Computed values

crystal	space group	method	result
monoclinic CoKMnS3	P2_1/m	r2SCAN shifted to the HSE06 gap	refractive index n (λ → ∞) 2.72; clamped-ion dielectric permittivity ε(∞) 7.38; 589 nm refractive index 2.84; Δn(λ → ∞) 0.786; double refraction for 589 nm light 2.038; energy at which direct absorption first reaches 1 per micrometre 1.41 eV
rhombohedral Ag2Ca4Pd	R-3m	r2SCAN	lightness (L*) 85; CIELAB a* (+ red, − green) -5; b* 11; chroma C* 12
monoclinic S2SeTa2	P2_1/m	r2SCAN	elastic constant C44 63.5 GPa; elastic constant C55 55.9 GPa; elastic constant C66 45.2 GPa; elastic constant C15 10.2 GPa; elastic constant C25 5.6 GPa; elastic constant C35 21.8 GPa
triclinic C10H10Br6CuN2	P-1	r2SCAN+rVV10	effective electron mass at 27° to the [101] direction 49 m0